Q: What does DFT-HSE06 give for Al$_{2}$GaLu$_{2}$N$_{5}$ (No. 166)?
A: The electron effective mass m* is 0.37 m_0.

Task: estimate the DFT-HSE06 result for As$_{2}$In$_{4}$PSb (No. 111) (remark: doubtful: the gap is so narrow that the bands may be inverted).
Answer: electron effective mass m* 0.02 m_0

Task: estimate the DFT (LDA) result for BrCsO$_{6}$Ti (No. 149).
Answer: electron effective mass m* 0.70 m_0

Q: What does DFT-PBEsol give for BaLa$_{4}$O$_{9}$Sr$_{2}$ (No. 146)?
A: The electron effective mass m* is 0.54 m_0.

Q: What does HSEsol give for Cl$_{6}$SnZr (No. 148)?
A: The electron effective mass m* is 0.62 m_0.

Q: What does LAK give for Al$_{3}$AsSb$_{2}$ (No. 44)?
A: The electron effective mass m* is 0.39 m_0.

Q: What does SOGGA11 give for Cs2CaCd2Te4 (C2/m)?
A: The electron effective mass m* is 0.54 m_0.

Q: What does DFT-PBEsol give for MgNb2O6 (P21/c) (remark: doubtful)?
A: The electron effective mass m* is 1.82 m_0.

Task: estimate the DFT-r2SCAN result for Cd2Zn6S5Se3 (P3m1).
Answer: electron effective mass m* 0.17 m_0

Q: What does DFT-PBEsol give for Br$_{6}$Mg$_{2}$Sr (No. 189)?
A: The electron effective mass m* is 0.25 m_0.

Task: estimate the r2SCAN+SOC result for AgNaSe$_{6}$Sr$_{2}$Y$_{2}$ (No. 38).
Answer: electron effective mass m* 0.61 m_0

Q: What does DFT-PBEsol give for AsCdMgSb$_{3}$Si$_{2}$ (No. 1) (remark: doubtful)?
A: The electron effective mass m* is 0.08 m_0.